DFT results

According to PBEsol, Tl₃In₃Ga₂C₆ in Pm (remark: doubtful: the cell and its end members may not have kept one structure) has an energy of mixing from In3Ga5C6 and Tl5In3C6 in the Pm structure of 39.77 meV/atom.
At the PET-MAD-S 1.6 (machine-learned potential) level, TlIn₃Ga₄C₆ in Pm (remark: doubtful: the cell and its end members may not have kept one structure) shows an energy of mixing from In3Ga5C6 and Tl5In3C6 in the Pm structure of 29.42 meV/atom.